{"compound": "UFe₂Si₂", "space_group": "#139", "system": "Mn-on-Fe substitution (Mn_{Fe}), on 1 of 10 sublattice sites", "method": "SevenNet-0 (machine-learned potential)", "energy of substitution [eV]": 0.32}
{"compound": "Mg₂ScBiO₆", "space_group": "#146", "system": "Y-on-Sc substitution (Y_{Sc}), on 1 of 7 sublattice sites", "method": "r2SCAN meta-GGA", "energy of substitution [eV]": 0.16}
{"compound": "Y2MnPt3Al4", "space_group": "C222", "system": "Cd substituting for Al (site 2 of 3), 1 in 12", "method": "DFT (PBEsol)", "energy of substitution [eV]": 1.40}
{"compound": "Ti₈Al", "space_group": "#139", "system": "Hf-on-Ti substitution (Hf_{Ti}) (next to 2 Al and 10 Ti), on 1 of 24 sublattice sites", "method": "r2SCAN+SOC", "remark": "doubtful: it includes the strain energy of another functional's geometry", "energy of substitution [eV]": 0.17}
{"compound": "L12 Pd3Sn", "space_group": "Pm-3m", "system": "Mn substituting for Pd, 1 in 24", "method": "MACE-MPA-0 (machine-learned potential)", "energy of substitution [eV]": 0.49}
{"compound": "Sc₄InC₂S", "space_group": "#187", "system": "Zn-on-In substitution (Zn_{In}), on 1 of 4 sublattice sites", "method": "MS-B86bl", "remark": "doubtful: it includes the strain energy of another functional's geometry", "energy of substitution [eV]": 1.03}
{"compound": "TaSi₂ (tantalum disilicide)", "space_group": "#153", "system": "Ni-on-Ta substitution (Ni_{Ta}), on 1 of 9 sublattice sites", "method": "HSE06 hybrid DFT", "energy of substitution [eV]": 2.63}
{"compound": "KNa₂Au₃P₂", "space_group": "#166", "system": "As-on-P substitution (As_{P}), on 1 of 16 sublattice sites", "method": "r2SCAN meta-GGA", "energy of substitution [eV]": 0.00}
{"compound": "RbAg₃Se₂", "space_group": "#164", "system": "S-on-Se substitution (S_{Se}), on 1 of 12 sublattice sites", "method": "DFT-LDA", "remark": "doubtful: it includes the strain energy of another functional's geometry", "energy of substitution [eV]": -0.28}
{"compound": "La₂Rh₃PdGa₄", "space_group": "#21", "system": "Ge-on-Ga substitution (Ge_{Ga}) (site 1 of 3), on 1 of 12 sublattice sites", "method": "HSE06 hybrid DFT", "energy of substitution [eV]": -0.05}
{"compound": "stannite Cu₂HgSnSe₄", "system": "vanadium-on-Sn substitution, on 1 of 5 sublattice sites", "method": "rMS-RPBEl", "remark": "doubtful: it includes the strain energy of another functional's geometry", "energy of substitution [eV]": -0.36}
{"compound": "Mg₃CdSe₄", "space_group": "#215", "system": "Zn-on-Cd substitution (Zn_{Cd}), on 1 of 8 sublattice sites", "method": "BLYP", "remark": "doubtful: it includes the strain energy of another functional's geometry", "energy of substitution [eV]": 0.04}
{"compound": "Zr₂TiS₃Se₃", "system": "Sn-on-Zr substitution (Sn_{Zr}) (next to 3 S and 3 Se) in a sheet, on 1 of 6 sublattice sites", "method": "r2SCAN+rVV10", "energy of substitution [eV]": 4.04}
{"compound": "CaHf₄S₈", "space_group": "#166", "system": "Zr-on-Hf substitution (Zr_{Hf}) (site 1 of 2), on 1 of 8 sublattice sites", "method": "MACE-MPA-0 (machine-learned potential)", "energy of substitution [eV]": -0.06}
{"compound": "SrTiO₃ (strontium titanate)", "space_group": "#167", "system": "La-on-Sr substitution (La_{Sr}), on 1 of 8 sublattice sites", "method": "MACE-MPA-0+D3(BJ) (machine-learned potential)", "energy of substitution [eV]": -1.47}
{"compound": "Al₇N₂As₅", "space_group": "#8", "system": "Se-on-As substitution (Se_{As}) (site 3 of 3), on 1 of 10 sublattice sites", "method": "r2SCAN meta-GGA", "energy of substitution [eV]": -0.20}
{"compound": "TaIrSi", "space_group": "Pnma", "system": "Bi substituting for Ir, 1 in 8", "method": "r2SCAN meta-GGA", "energy of substitution [eV]": 7.27}
{"compound": "chalcopyrite CuBS₂", "system": "Na-on-Cu substitution (Na_{Cu}), on 1 of 10 sublattice sites", "method": "r2SCAN+D3(BJ)", "energy of substitution [eV]": -0.56}
{"compound": "HfSnTe₄", "space_group": "#36", "system": "Bi-on-Te substitution (Bi_{Te}) (site 4 of 4), on 1 of 24 sublattice sites", "method": "DFT-LDA", "remark": "doubtful: it includes the strain energy of another functional's geometry", "energy of substitution [eV]": 0.65}
{"compound": "Ag₃PS₄ (silver thiophosphate)", "space_group": "#31", "system": "Sn-on-Ag substitution (Sn_{Ag}) (site 1 of 2), on 1 of 12 sublattice sites", "method": "WC", "remark": "doubtful: it includes the strain energy of another functional's geometry", "energy of substitution [eV]": 0.30}
{"compound": "vysotskite (palladium sulfide)", "system": "Zr-on-Pd substitution (Zr_{Pd}) (site 3 of 3), on 1 of 16 sublattice sites", "method": "vdW-DF3-opt2", "remark": "doubtful: it includes the strain energy of another functional's geometry", "energy of substitution [eV]": -2.31}
{"compound": "BaAuSbTe3", "space_group": "P21/m", "system": "As substituting for Te (next to 1 Au and 2 Sb), 1 in 12", "method": "HSE06 hybrid DFT", "energy of substitution [eV]": 0.83}
{"compound": "Sc₄Ru₇Ge₆", "space_group": "#229", "system": "Si-on-Ge substitution (Si_{Ge}), on 1 of 12 sublattice sites", "method": "vdW-DF3-opt1", "remark": "doubtful: it includes the strain energy of another functional's geometry", "energy of substitution [eV]": -0.36}
{"compound": "Au₇Ag₅", "space_group": "#12", "system": "In-on-Ag substitution (In_{Ag}) (next to 5 Ag and 7 Au), on 1 of 15 sublattice sites", "method": "DFT (PBEsol)", "energy of substitution [eV]": -0.41}
{"compound": "HfZrTa₂Se₈", "space_group": "#8", "system": "Sb-on-Se substitution (Sb_{Se}) (site 6 of 8), on 1 of 16 sublattice sites", "method": "r2SCAN+rVV10", "energy of substitution [eV]": 1.88}
{"compound": "Be₃ZnTe₄", "space_group": "#215", "system": "As-on-Te substitution (As_{Te}), on 1 of 32 sublattice sites", "method": "r2SCAN meta-GGA", "energy of substitution [eV]": 1.25}
{"compound": "V9Se8", "space_group": "P1", "system": "Cl substituting for Se (site 2 of 8), 1 in 16", "method": "r2SCAN meta-GGA", "energy of substitution [eV]": 0.74}
{"compound": "fluorite-type PtSn2", "space_group": "Fm-3m", "system": "Pb substituting for Sn, 1 in 16", "method": "r2SCAN meta-GGA", "energy of substitution [eV]": 0.33}
{"compound": "WFe₄Al", "space_group": "#216", "system": "Ga-on-Al substitution (Ga_{Al}), on 1 of 4 sublattice sites", "method": "DFT (PBEsol)", "energy of substitution [eV]": 0.59}
{"compound": "AlB2-type zirconium diboride", "system": "Fe-on-Zr substitution (Fe_{Zr}), on 1 of 8 sublattice sites", "method": "r2SCAN meta-GGA", "energy of substitution [eV]": 4.02}
{"compound": "HfNb₂Al₂", "space_group": "#127", "system": "Si-on-Al substitution (Si_{Al}), on 1 of 12 sublattice sites", "method": "PET-MAD-S 1.6 (machine-learned potential)", "energy of substitution [eV]": -1.33}
{"compound": "ZrAgZn2", "space_group": "Fm-3m", "system": "Mg substituting for Zn, 1 in 16", "method": "TM", "remark": "doubtful: it includes the strain energy of another functional's geometry", "energy of substitution [eV]": 0.58}